{"formula": "α-cristobalite SiO2(101) slab terminated by 4.9 single Si–OH groups per nm² of surface", "case": "etch step (*O)SiF3 + PF3(g) → *OPF2 + SiF4(g) (PF3 breaking the last Si-O back bond; once the site has reacted with 2 HF), simulation box with 1.63 nm² in-plane area", "xc": "r2SCAN+rVV10", "pre-reaction highest occupied energy level of the slab with respect to vacuum [eV]": -8.25, "vacuum-aligned LUMO level of the starting slab [eV]": -1.62, "slab HOMO energy vs. vacuum after reaction, with any gas-phase product removed [eV]": -7.47, "slab LUMO energy vs. vacuum after reaction, with any gas-phase product removed [eV]": -1.49}